Relaxed structures from a DFT study of O on N's site at the perfect basal screw dislocation in AlN (P63mc)

They can include metastable forms and reference structures, such as a clean host or a free molecule. Learned potentials proposed many of the starting structures, and made any amorphous part.

The defect in the perfect supercell (Al288N287O, charge +1), relaxed in r2SCAN:
576
Lattice="16.144 -14.9349 0 16.144 14.9349 0 0 0 12.4276" pbc="T T T"
N 17.955 -13.075 -0.001
Al 14.352 -12.464 0
N 14.356 -10.567 0
N 19.732 -10.562 0
Al 12.56 -9.975 0
Al 17.937 -9.963 0
N 12.562 -8.075 0
N 17.94 -8.071 0
N 23.315 -8.075 0
Al 8.975 -7.487 0
Al 14.354 -7.484 0
Al 19.732 -7.476 0
N 8.973 -5.586 0
N 14.354 -5.585 0
N 19.732 -5.581 0
N 25.11 -5.585 0
Al 7.183 -5.003 0
Al 12.561 -4.996 0
Al 17.939 -4.989 0
Al 23.318 -4.991 0
N 7.178 -3.099 -0.001
N 12.558 -3.096 0
N 17.938 -3.091 0
N 23.318 -3.092 0
N 28.7 -3.097 0
Al 3.587 -2.601 -0.001
Al 8.977 -2.512 0
Al 14.353 -2.504 0
Al 19.732 -2.501 0
Al 25.112 -2.504 0
O 3.588 -0.625 -0.001
N 8.967 -0.611 0
N 14.35 -0.605 0
N 19.732 -0.601 0
N 25.115 -0.604 0
N 30.502 -0.61 0
Al 1.734 -0.007 -0.001
Al 7.187 -0.016 0
Al 12.558 -0.017 0
Al 17.938 -0.012 0
Al 23.32 -0.014 0
Al 28.7 -0.019 0
N 7.172 1.877 -0.001
N 12.554 1.883 0
N 17.938 1.888 0
N 23.321 1.887 0
N 28.706 1.88 0
Al 3.588 2.493 0
Al 8.972 2.473 0
Al 14.349 2.473 0
Al 19.732 2.476 0
Al 25.115 2.473 0
N 8.964 4.369 0
N 14.347 4.374 0
N 19.732 4.379 0
N 25.116 4.374 0
Al 7.173 4.963 0
Al 12.553 4.961 0
Al 17.937 4.964 0
Al 23.322 4.962 0
N 12.553 6.861 0
N 17.938 6.869 0
N 23.322 6.865 0
Al 14.346 7.448 0
Al 8.966 7.451 0
Al 19.732 7.452 0
N 14.347 9.351 0
N 19.731 9.367 0
Al 12.551 9.937 0
Al 17.929 9.928 0
N 17.941 11.853 -0.001
Al 14.346 12.424 0
N 17.047 -10.569 1.55
N 4.483 -3.082 1.55
N 0.914 -0.615 1.549
N 6.267 -0.615 1.542
N 4.476 1.86 1.54
N 15.256 -13.059 1.551
Al 17.042 -12.461 1.558
N 11.664 -10.564 1.553
Al 15.249 -9.973 1.553
Al 20.629 -9.964 1.555
N 9.87 -8.074 1.553
N 15.252 -8.076 1.553
N 20.627 -8.072 1.553
Al 11.665 -7.486 1.553
Al 17.043 -7.479 1.554
Al 22.422 -7.479 1.553
N 6.28 -5.58 1.554
N 11.664 -5.586 1.553
N 17.043 -5.582 1.553
N 22.421 -5.582 1.553
Al 9.872 -4.999 1.554
Al 15.25 -4.992 1.553
Al 20.628 -4.989 1.554
Al 26.006 -4.995 1.553
N 9.868 -3.098 1.553
N 15.249 -3.094 1.553
N 20.629 -3.091 1.553
N 26.009 -3.095 1.553
Al 6.291 -2.519 1.553
Al 11.664 -2.508 1.553
Al 17.042 -2.502 1.553
Al 22.422 -2.502 1.553
Al 27.801 -2.508 1.553
N 11.659 -0.608 1.553
N 17.041 -0.602 1.553
N 22.423 -0.602 1.553
N 27.807 -0.608 1.553
Al 4.514 -0.008 1.605
Al 9.87 -0.019 1.553
Al 15.248 -0.015 1.553
Al 20.629 -0.012 1.553
Al 26.011 -0.016 1.553
Al 31.386 -0.021 1.555
N 9.862 1.879 1.553
N 15.246 1.886 1.553
N 20.629 1.889 1.553
N 26.014 1.884 1.553
Al 6.282 2.474 1.551
Al 11.659 2.471 1.553
Al 17.04 2.475 1.553
Al 22.424 2.475 1.553
Al 27.806 2.471 1.553
N 6.272 4.366 1.552
N 11.655 4.371 1.553
N 17.04 4.377 1.553
N 22.423 4.377 1.553
Al 9.863 4.961 1.554
Al 15.244 4.961 1.553
Al 20.629 4.964 1.553
Al 26.014 4.96 1.553
N 9.861 6.86 1.553
N 15.245 6.863 1.553
N 20.629 6.869 1.552
Al 11.656 7.449 1.553
Al 17.037 7.448 1.554
Al 22.426 7.448 1.554
N 11.656 9.349 1.553
N 17.039 9.355 1.553
Al 15.24 9.934 1.554
Al 20.633 9.928 1.559
N 15.248 11.838 1.553
Al 17.034 12.416 1.562
N 17.939 -13.058 3.106
Al 14.352 -12.464 3.107
N 14.356 -10.566 3.105
N 19.734 -10.569 3.103
Al 12.56 -9.975 3.106
Al 17.939 -9.971 3.107
N 12.561 -8.075 3.107
N 17.94 -8.075 3.106
N 23.315 -8.076 3.106
Al 8.974 -7.487 3.107
Al 14.354 -7.484 3.107
Al 19.732 -7.479 3.108
N 8.972 -5.585 3.107
N 14.354 -5.585 3.107
N 19.732 -5.582 3.107
N 25.11 -5.585 3.107
Al 7.181 -5.001 3.109
Al 12.561 -4.996 3.107
Al 17.939 -4.99 3.107
Al 23.318 -4.992 3.107
N 7.175 -3.097 3.106
N 12.558 -3.096 3.107
N 17.939 -3.092 3.107
N 23.318 -3.093 3.107
N 28.699 -3.097 3.107
Al 3.582 -2.52 3.115
Al 8.975 -2.512 3.107
Al 14.353 -2.505 3.107
Al 19.732 -2.501 3.107
Al 25.112 -2.505 3.107
N 3.582 -0.615 3.093
N 8.965 -0.611 3.104
N 14.35 -0.605 3.107
N 19.732 -0.601 3.107
N 25.114 -0.605 3.106
N 30.5 -0.611 3.106
Al 1.788 -0.016 3.115
Al 7.18 -0.022 3.11
Al 12.557 -0.017 3.107
Al 17.938 -0.013 3.107
Al 23.32 -0.014 3.107
Al 28.7 -0.019 3.107
N 7.168 1.875 3.103
N 12.554 1.882 3.107
N 17.938 1.888 3.107
N 23.321 1.887 3.106
N 28.706 1.88 3.106
Al 3.583 2.474 3.11
Al 8.968 2.47 3.106
Al 14.349 2.473 3.107
Al 19.732 2.476 3.107
Al 25.115 2.473 3.107
N 8.964 4.368 3.106
N 14.347 4.373 3.106
N 19.732 4.378 3.106
N 25.116 4.373 3.107
Al 7.173 4.962 3.107
Al 12.553 4.96 3.107
Al 17.937 4.962 3.107
Al 23.322 4.961 3.107
N 12.553 6.86 3.107
N 17.937 6.866 3.106
N 23.322 6.864 3.106
Al 14.346 7.448 3.107
Al 19.731 7.448 3.108
Al 8.966 7.451 3.107
N 14.347 9.349 3.107
N 19.732 9.355 3.107
Al 12.551 9.937 3.107
Al 17.934 9.932 3.11
N 17.937 11.836 3.107
Al 14.346 12.423 3.109
N 15.25 -13.057 4.66
Al 17.039 -12.462 4.663
N 11.665 -10.564 4.66
N 17.045 -10.566 4.659
Al 15.249 -9.973 4.66
Al 20.629 -9.973 4.661
N 9.87 -8.074 4.66
N 15.251 -8.075 4.66
N 20.627 -8.076 4.66
Al 11.664 -7.486 4.66
Al 17.043 -7.482 4.66
Al 22.421 -7.482 4.66
N 6.28 -5.584 4.66
N 11.663 -5.586 4.66
N 17.044 -5.584 4.66
N 22.421 -5.584 4.66
Al 9.871 -4.999 4.661
Al 15.25 -4.994 4.66
Al 20.628 -4.991 4.66
Al 26.006 -4.995 4.66
N 4.485 -3.098 4.659
N 9.867 -3.098 4.66
N 15.249 -3.094 4.66
N 20.628 -3.092 4.66
N 26.009 -3.096 4.66
Al 6.281 -2.513 4.662
Al 11.663 -2.508 4.66
Al 17.042 -2.502 4.66
Al 22.422 -2.502 4.66
Al 27.801 -2.508 4.66
N 0.898 -0.613 4.659
N 6.274 -0.612 4.657
N 11.657 -0.608 4.66
N 17.041 -0.603 4.66
N 22.423 -0.603 4.66
N 27.806 -0.608 4.66
Al 4.484 -0.023 4.665
Al 9.866 -0.02 4.66
Al 15.247 -0.015 4.66
Al 20.629 -0.013 4.66
Al 26.01 -0.017 4.66
Al 31.388 -0.02 4.662
N 4.481 1.874 4.656
N 9.861 1.879 4.659
N 15.246 1.885 4.66
N 20.629 1.888 4.66
N 26.013 1.883 4.66
Al 6.278 2.47 4.66
Al 11.657 2.471 4.66
Al 17.04 2.474 4.66
Al 22.424 2.474 4.66
Al 27.806 2.471 4.66
N 6.276 4.367 4.66
N 11.655 4.37 4.66
N 17.039 4.375 4.66
N 22.424 4.376 4.66
Al 9.862 4.96 4.66
Al 15.244 4.96 4.66
Al 20.63 4.962 4.66
Al 26.014 4.96 4.66
N 9.861 6.859 4.66
N 15.244 6.861 4.66
N 20.63 6.865 4.66
Al 11.655 7.449 4.66
Al 17.037 7.447 4.661
Al 22.425 7.447 4.661
N 11.656 9.349 4.66
N 17.038 9.349 4.66
Al 15.242 9.934 4.661
Al 20.631 9.933 4.663
N 15.246 11.836 4.66
Al 17.036 12.421 4.663
N 17.939 -13.058 6.214
Al 14.351 -12.464 6.214
N 14.355 -10.566 6.214
N 19.733 -10.569 6.214
Al 12.56 -9.975 6.214
Al 17.939 -9.972 6.214
N 12.561 -8.075 6.214
N 17.939 -8.075 6.214
N 23.315 -8.076 6.214
Al 8.974 -7.487 6.214
Al 14.354 -7.484 6.214
Al 19.732 -7.481 6.214
N 8.972 -5.586 6.214
N 14.354 -5.585 6.214
N 19.733 -5.584 6.214
N 25.11 -5.585 6.214
Al 7.18 -5 6.214
Al 12.561 -4.996 6.214
Al 17.939 -4.992 6.214
Al 23.317 -4.993 6.214
N 7.176 -3.098 6.214
N 12.558 -3.096 6.214
N 17.939 -3.093 6.214
N 23.318 -3.094 6.214
N 28.699 -3.098 6.214
Al 3.585 -2.516 6.213
Al 8.972 -2.51 6.214
Al 14.352 -2.505 6.214
Al 19.732 -2.501 6.214
Al 25.112 -2.505 6.214
N 3.584 -0.614 6.214
N 8.965 -0.61 6.214
N 14.349 -0.605 6.214
N 19.732 -0.602 6.214
N 25.115 -0.605 6.214
N 30.496 -0.61 6.214
Al 1.79 -0.021 6.214
Al 7.175 -0.022 6.214
Al 12.556 -0.018 6.214
Al 17.938 -0.013 6.214
Al 23.32 -0.014 6.214
Al 28.7 -0.019 6.214
N 7.17 1.876 6.214
N 12.553 1.882 6.214
N 17.938 1.887 6.214
N 23.321 1.886 6.214
N 28.704 1.881 6.214
Al 3.586 2.47 6.214
Al 8.967 2.47 6.214
Al 14.348 2.472 6.214
Al 19.732 2.475 6.214
Al 25.116 2.472 6.214
N 8.964 4.368 6.214
N 14.347 4.372 6.214
N 19.732 4.376 6.214
N 25.116 4.373 6.214
Al 7.173 4.961 6.214
Al 12.553 4.96 6.214
Al 17.937 4.961 6.214
Al 23.322 4.961 6.214
N 12.552 6.86 6.214
N 17.937 6.863 6.214
N 23.322 6.862 6.214
Al 14.345 7.447 6.214
Al 19.731 7.447 6.214
Al 8.966 7.45 6.214
N 14.347 9.348 6.214
N 19.731 9.35 6.214
Al 12.552 9.937 6.214
Al 17.935 9.932 6.214
N 17.937 11.835 6.214
Al 14.346 12.424 6.214
N 15.251 -13.057 7.767
Al 17.039 -12.462 7.764
N 11.665 -10.564 7.768
N 17.045 -10.566 7.768
Al 15.249 -9.973 7.767
Al 20.629 -9.973 7.767
N 9.87 -8.074 7.767
N 15.251 -8.075 7.767
N 20.627 -8.076 7.768
Al 11.664 -7.486 7.767
Al 17.043 -7.482 7.767
Al 22.421 -7.482 7.767
N 6.28 -5.584 7.767
N 11.663 -5.586 7.767
N 17.043 -5.584 7.767
N 22.421 -5.584 7.767
Al 9.871 -4.999 7.766
Al 15.25 -4.994 7.767
Al 20.628 -4.991 7.767
Al 26.006 -4.995 7.767
N 4.485 -3.098 7.768
N 9.867 -3.098 7.767
N 15.249 -3.094 7.767
N 20.628 -3.092 7.767
N 26.009 -3.096 7.767
Al 6.281 -2.513 7.766
Al 11.663 -2.508 7.767
Al 17.042 -2.502 7.767
Al 22.422 -2.502 7.767
Al 27.801 -2.508 7.767
N 0.898 -0.613 7.768
N 6.274 -0.612 7.771
N 11.657 -0.608 7.768
N 17.041 -0.603 7.767
N 22.423 -0.603 7.767
N 27.806 -0.608 7.768
Al 4.484 -0.023 7.762
Al 9.866 -0.02 7.767
Al 15.247 -0.015 7.767
Al 20.629 -0.013 7.767
Al 26.011 -0.017 7.767
Al 31.389 -0.02 7.765
N 4.481 1.873 7.771
N 9.861 1.879 7.768
N 15.246 1.885 7.767
N 20.629 1.888 7.767
N 26.013 1.883 7.767
Al 6.278 2.47 7.767
Al 11.657 2.471 7.767
Al 17.04 2.474 7.767
Al 22.424 2.474 7.767
Al 27.806 2.471 7.767
N 6.276 4.366 7.768
N 11.655 4.37 7.767
N 17.039 4.375 7.767
N 22.424 4.376 7.767
Al 9.862 4.96 7.767
Al 15.244 4.96 7.767
Al 20.63 4.962 7.767
Al 26.014 4.96 7.767
N 9.861 6.859 7.767
N 15.244 6.861 7.767
N 20.63 6.865 7.767
Al 11.655 7.449 7.767
Al 17.037 7.447 7.766
Al 22.425 7.447 7.766
N 11.656 9.349 7.767
N 17.038 9.349 7.767
Al 15.242 9.934 7.766
Al 20.631 9.933 7.764
N 15.246 11.836 7.767
Al 17.036 12.421 7.763
N 17.939 -13.059 9.321
Al 14.352 -12.464 9.32
N 14.356 -10.567 9.322
N 19.733 -10.57 9.324
Al 12.56 -9.975 9.321
Al 17.939 -9.971 9.321
N 12.561 -8.075 9.321
N 17.94 -8.075 9.321
N 23.315 -8.076 9.321
Al 8.974 -7.487 9.32
Al 14.354 -7.484 9.32
Al 19.732 -7.479 9.32
N 8.972 -5.585 9.32
N 14.354 -5.585 9.321
N 19.732 -5.582 9.32
N 25.11 -5.585 9.321
Al 7.181 -5.001 9.318
Al 12.561 -4.996 9.32
Al 17.939 -4.99 9.32
Al 23.318 -4.992 9.32
N 7.175 -3.097 9.321
N 12.558 -3.096 9.32
N 17.939 -3.092 9.32
N 23.318 -3.093 9.32
N 28.699 -3.097 9.321
Al 3.582 -2.52 9.311
Al 8.975 -2.512 9.32
Al 14.353 -2.505 9.32
Al 19.732 -2.501 9.32
Al 25.112 -2.505 9.32
N 3.582 -0.616 9.335
N 8.965 -0.611 9.323
N 14.35 -0.605 9.32
N 19.732 -0.601 9.32
N 25.115 -0.605 9.321
N 30.5 -0.611 9.321
Al 1.788 -0.016 9.311
Al 7.18 -0.022 9.317
Al 12.557 -0.017 9.32
Al 17.938 -0.013 9.32
Al 23.32 -0.014 9.321
Al 28.7 -0.019 9.32
N 7.168 1.875 9.324
N 12.554 1.882 9.32
N 17.938 1.888 9.321
N 23.321 1.887 9.321
N 28.706 1.88 9.321
Al 3.583 2.474 9.317
Al 8.968 2.47 9.321
Al 14.349 2.473 9.32
Al 19.732 2.476 9.321
Al 25.115 2.473 9.321
N 8.964 4.368 9.321
N 14.347 4.373 9.321
N 19.732 4.378 9.321
N 25.116 4.373 9.321
Al 7.173 4.962 9.32
Al 12.553 4.96 9.32
Al 17.937 4.962 9.32
Al 23.322 4.961 9.32
N 12.553 6.86 9.321
N 17.937 6.866 9.321
N 23.322 6.864 9.321
Al 14.346 7.448 9.32
Al 19.731 7.448 9.319
Al 8.966 7.451 9.32
N 14.347 9.349 9.32
N 19.732 9.355 9.32
Al 12.551 9.937 9.32
Al 17.934 9.931 9.317
N 17.937 11.836 9.319
Al 14.346 12.423 9.318
Al 4.514 -0.008 10.821
N 15.256 -13.06 10.876
Al 17.042 -12.461 10.869
N 11.664 -10.564 10.874
N 17.047 -10.569 10.877
Al 15.249 -9.973 10.874
Al 20.629 -9.963 10.872
N 9.87 -8.074 10.874
N 15.252 -8.076 10.874
N 20.627 -8.072 10.874
Al 11.665 -7.486 10.874
Al 17.043 -7.479 10.873
Al 22.422 -7.479 10.874
N 6.279 -5.58 10.873
N 11.664 -5.586 10.874
N 17.043 -5.582 10.874
N 22.421 -5.582 10.874
Al 9.872 -4.999 10.873
Al 15.25 -4.992 10.874
Al 20.628 -4.989 10.874
Al 26.006 -4.995 10.874
N 4.483 -3.082 10.877
N 9.868 -3.098 10.874
N 15.249 -3.094 10.874
N 20.628 -3.091 10.874
N 26.009 -3.095 10.874
Al 6.291 -2.519 10.873
Al 11.664 -2.508 10.874
Al 17.042 -2.502 10.874
Al 22.422 -2.502 10.874
Al 27.801 -2.508 10.874
N 0.914 -0.615 10.877
N 6.267 -0.615 10.885
N 11.659 -0.608 10.874
N 17.041 -0.602 10.874
N 22.423 -0.602 10.874
N 27.807 -0.608 10.874
Al 9.87 -0.019 10.874
Al 15.248 -0.015 10.874
Al 20.629 -0.012 10.874
Al 26.011 -0.016 10.874
Al 31.386 -0.021 10.872
N 4.476 1.859 10.887
N 9.862 1.879 10.874
N 15.246 1.886 10.874
N 20.629 1.889 10.874
N 26.014 1.883 10.874
Al 6.282 2.474 10.876
Al 11.659 2.471 10.874
Al 17.04 2.475 10.874
Al 22.424 2.475 10.874
Al 27.806 2.471 10.874
N 6.272 4.366 10.875
N 11.655 4.371 10.874
N 17.04 4.377 10.874
N 22.423 4.377 10.874
Al 9.863 4.961 10.874
Al 15.244 4.961 10.874
Al 20.629 4.964 10.874
Al 26.014 4.96 10.874
N 9.861 6.86 10.874
N 15.245 6.863 10.874
N 20.629 6.869 10.875
Al 11.656 7.449 10.874
Al 17.037 7.448 10.873
Al 22.426 7.448 10.873
N 11.656 9.349 10.874
N 17.039 9.355 10.874
Al 15.24 9.934 10.873
Al 20.633 9.928 10.868
N 15.248 11.838 10.874
Al 17.034 12.415 10.865
